Simulation summary

Within transition-state theory on optB88-vdW//r²SCAN+rVV10, tricarbonyl(cycloheptatriene)molybdenum adsorbed on a full inhibitor layer of bis(dimethylamino)dimethylsilane (bound by SiMe2(NMe2)2 + H* → SiC4H12N* + C2H7N; 2.1 per nm²) on a-SiO₂ with an OH site density of 4.1 sites/nm² (in-plane cell area 1.45 nm², pressure of the gas 10 Pa) (remark: not checked against measurements; one patch of a glass that a learned potential made; the slab has a lower form; with estimated vibrations) is found to have a log10(equilibrium coverage) of the molecularly adsorbed species at 250 °C, as a fraction of sites and with reactions neglected of -4.4. (cyclopentadienyl)tris(dimethylamido)hafnium adsorbed on a full inhibitor layer of 1,3-dimethylimidazol-2-ylidene (bound by IMe → C5H7N2* + ½ H2; 3.4 per nm²), less one molecule per cell, on bare W(110) (1.48 nm² cell, gas at 10 Pa) was studied in transition-state theory on optB88-vdW//r²SCAN+rVV10 (remark: not checked against measurements; its electronic state is in doubt; with estimated vibrations), where its log10(equilibrium coverage) of the molecularly adsorbed species at 250 °C, as a fraction of sites and with reactions neglected equals -4.9.